Ta5Nb3 (P4/mmm), (110) surface, 11.6 Å film by GGA-PBEsol -> calculated VBM–CBM gap 0.00 eV
In<sub>3</sub>GaSe<sub>3</sub>S (Pm) by rVV10 (remark: doubtful: the gap is so narrow that the bands may be crossed or inverted) -> calculated VBM–CBM gap 0.09 eV
Ba<sub>3</sub>Zn<sub>2</sub>Ge<sub>2</sub> (Immm) by HSE06 -> calculated VBM–CBM gap 0.00 eV
(11-20)-oriented Zr<sub>3</sub>C<sub>2</sub> surface (R-3m), 8.3 Å thick layer by r²SCAN+SOC -> calculated VBM–CBM gap 0.00 eV
(110)-oriented SrSnS<sub>2</sub> surface (P2<sub>1</sub>/m), 8.8 Å thick layer by HISS -> calculated VBM–CBM gap 1.50 eV
Na2ThF6 (P-31m, #162) by HSE12+SOC -> calculated VBM–CBM gap 9.29 eV
PtB, (100) film, about 8 Å thick, with Ni for the outermost Pt by HSE12 -> calculated VBM–CBM gap 0.00 eV
AgCl (R3m) by rev-vdW-DF2 -> calculated VBM–CBM gap 1.00 eV [lab value: AgCl (phase not stated): band gap = 3.2 eV (50 K)]
PdNb<sub>2</sub>S<sub>4</sub>Se<sub>2</sub> (C2/m), nanosheet, 1-layer by HSE06+D3(BJ) -> calculated VBM–CBM gap 0.00 eV
TaAuAg, thin (110)-oriented layer, ~8 Å thick, outermost Ag replaced by Mg by GGA-PBEsol -> calculated VBM–CBM gap 0.00 eV
(11-20)-oriented Pb<sub>3</sub>SnO<sub>6</sub> surface (R-3), 5.9 Å thick layer by HSE06 -> calculated VBM–CBM gap 2.56 eV
LaYC<sub>4</sub> (P4/nmm) by r²SCAN -> calculated VBM–CBM gap 0.00 eV
(101)-oriented La<sub>5</sub>Cu<sub>4</sub>Zn surface (P4/mmm), 3.5 Å thick layer by HSE06 -> calculated VBM–CBM gap 0.00 eV
Cd<sub>2</sub>Cu<sub>3</sub>Si (P6<sub>3</sub>/mmc) by TM -> calculated VBM–CBM gap 0.00 eV
(110)-oriented Ag<sub>4</sub>CuAl<sub>3</sub> surface (P2/m), 9.8 Å thick layer by HSE06 -> calculated VBM–CBM gap 0.00 eV
Hf3Se (Cmcm) by vdW-DF-cx -> calculated VBM–CBM gap 0.00 eV